With r²SCAN+rVV10 shifted to the HSE06 gap, we obtain for RbBiCu2Cl6 (R-3) a refractive index perpendicular to the c axis at 589 nm of 1.99 and a refractive index n in the crystallographic c direction at λ = 589 nm of 1.81.
Calculations on C8H4Br6 (P2_1/c, monoclinic) with r²SCAN+rVV10 shifted to the HSE06 gap yield a principal index of refraction at λ = 589 nm with vibration direction 5° from c of 1.96, a RI at 589 nm (along b) of 1.97 and a n(589 nm) nearly ⊥ bc of 2.03.
Calculations on TlMgAlCl6 (P312, trigonal) with r²SCAN+rVV10 shifted to the HSE06 gap yield a refractive index perpendicular to the c axis at 589 nm of 1.79 and a refractive index n in the crystallographic c direction at λ = 589 nm of 1.82.
Calculations on Al2Ge2O7 (C2/m, monoclinic) with r²SCAN shifted to the HSE06 gap yield a n (λ = 589 nm, E at 39° to a) of 1.74, a RI at 589 nm (along b) of 1.74 and a principal index of refraction at λ = 589 nm with vibration direction 27° from c of 1.78.